We ran r²SCAN + transition-state theory with r²SCAN vibrations on Ta2Si [I4/mcm] (stoichiometric crystal) (remark: this method missed its lab check on diffusion in compounds; a lower path may exist) and found that its Ea of Ta net-transport diffusivity (not tracer) at 300 °C, ∥ c is 5.83 eV, its log10 of the mass-transport (non-tracer) diffusion coefficient of Ta along the c axis in cm²/s at 100 °C is -79.7, its log10 of the mass-transport (non-tracer) diffusion coefficient of Ta along the c axis in cm²/s at 300 °C is -52.3, its log10 of the mass-transport (non-tracer) diffusion coefficient of Ta along the c axis in cm²/s at 400 °C is -44.7, its c-axis diffusion prefactor D0 for net mass transport of Ta (non-tracer) is 0.09 cm²/s and its activation volume for net-transport (non-tracer) diffusion of Ta along the c axis is 1.09 atomic volumes. We ran r²SCAN+rVV10 on the reaction HfCl3* → HfCl2* + Cl* (further dissociation; following HfCl4 → HfCl3* + Cl*; the grafted Hf is bonded to three O of the surface) on amorphous InGaZnO4 with no terminating surface groups (1.16 nm² cell) (remark: not checked against measurements; one patch of a glass that a learned potential made) and found that its reaction energy (to the product, at the best site found) is -0.26 eV. When a Cl atom (in AlCl2H5HfN3; bonded to Al; accepting 2 H bonds from N) of the adsorbed product of the step Hf-N-H* + AlCl3 → Hf-N-AlCl2* + HCl (earlier: HfCl4 binds at N-H and loses Cl as HCl, then NH3 replaces the grafted group's Cl with NH2, releasing HCl (three times)) on β-Si3N4(0001) slab terminated by 6.0 NH2 and 6.0 NH per square nanometer of surface (coverage 0.67 per nm²) is calculated with r²SCAN ΔSCF on r²SCAN+rVV10 geometries (remark: its lab check passed, but had no case like this; the product may have lower forms), the Cl 2p3/2 binding energy (referenced to the vacuum level of the adsorbate-free surface, calibrated to one measured line) is 202.69 eV. When a substrate-free HfO2 film 8 cation layers thick, cut parallel to the (110) plane of the monoclinic P21/c crystal (with 1 NH3 taken up on each face per 38 Å² cell) is calculated with one-shot HSE06 on r²SCAN+rVV10 orbitals and geometries (remark: not checked against measurements; sensitive to the arrangement of H; the k-mesh can miss a band edge), the mean ionization potential (IP) of the top and bottom surfaces is 5.54 eV.